DFT results

Q: What does LDA on r2SCAN+rVV10 geometries give for a shorted capacitor of wurtzite Al0.67Sc0.33N (0001) between Ru-ended RuAl(001) electrodes (8 cation planes thick, ordered alloy with zigzag chains of the rarer cation, CsCl-type RuAl strained to fit the film, abrupt single-domain model, polarized from bottom to top, with one N moved from the film's outermost layer into the electrode at the bottom interface, one per 83 Å², neutral cell) (remark: not checked against measurements; the electrode is strained by up to 5.5%)?
A: The energy to remove that N from the film and insert it into the electrode is 1.40 eV.

Q: What does RPBE on r2SCAN+rVV10 geometries give for a wurtzite Al0.67Sc0.33N(0001) thin-film capacitor with its top and bottom W(110) electrodes shorted together (8 cation planes thick, ordered alloy with zigzag chains of the rarer cation, bcc W strained to fit the film, abrupt single-domain model, polarized from bottom to top, with one N moved from the film's outermost layer into the electrode at the top interface, one per 83 Å², neutral cell) (remark: not checked against measurements)?
A: The energy to remove that N from the film and insert it into the electrode is 2.27 eV.